First-principles data

At the r2SCAN molecular dynamics level, the recoil ejection of Al(OH2) from the surface of AlN(0001), with OH on three in four of the top Al atoms and H2O on the rest (kick along the outward normal to the group Al(OH2) as a whole, which has 3 Al-N bonds to the surface and whose Al lies 2.36 Å below the highest atom, 1.00 nm² cell at 0 K) (remark: not checked against measurements) shows an est. post-escape outward K.E. of Al (recoil energy 25.23 eV) of 0.53 eV and an est. post-escape outward K.E. of Al (recoil energy 26.62 eV) of 1.31 eV. At the r2SCAN molecular dynamics level, the recoil ejection of Al from the surface of initially bare Al(111), then modified (added O: 14.5 per nm²) (kick along the outward normal to the Al atom, which has 9 Al-Al and 3 Al-O bonds to the surface and lies 0.72 Å below the highest atom, 0.83 nm² cell at 0 K) (remark: not checked against measurements) shows an est. post-escape outward K.E. of Al (recoil energy 10.19 eV) of 0.10 eV and an est. post-escape outward K.E. of Al (recoil energy 11.59 eV) of 2.08 eV.